DFT results

| formula | space group | experiment | method | result |
|---|---|---|---|---|
| wurtzite CoO | P63mc | CoO (MgO type, Fm-3m): Curie-Weiss temperature -330 K | r2SCAN linear response | θ_CW (linear response) -358 K |
| Pt3Ru3U2 | R-3m | - | r2SCAN | net magnetization 0.11 μB/atom |
| AlNaS4Sn | I-4 | - | HSE06 | computed smallest direct gap 3.59 eV |
| Mg5CdS6 | P31m | - | r2SCANh | net magnetization 0.00 μB/atom |